Simulation summary

vdW-DF-C09 run on tetragonal Rh2LaSbAs (P4/nmm), (100) facet, 6.6 Å film finished: density of states within about 0.2 eV of the Fermi level = 0.812 states/eV per atom
DFT (r2SCAN) run on monoclinic In3Au4Sb3Bi2 (Cm), neutral vacancy on the Au sublattice (next to 3 Bi and 5 Sb), 36-atom cell finished: density of states within about 0.4 eV of the Fermi level = 0.381 states/eV per atom